Simulation summary

PBEsol run on ε-dititanium nitride, (101) slab, 7.7 Å thick finished: calculated electronic band gap = 0.0 eV
HSE06 run on NiRh4Ir4 in #139 finished: calculated electronic band gap = 0.0 eV
SG4 run on Mo4W3Ta4 in #12, (100) slab, 14.3 Å thick finished: calculated electronic band gap = 0.0 eV
HSEsol run on AgAuMg2 in #225, (110) slab, 9.2 Å thick finished: calculated electronic band gap = 0.0 eV